Within DFT (r2SCAN), α-calcium pentafluoroaluminate is found to have a compression modulus of 86 GPa.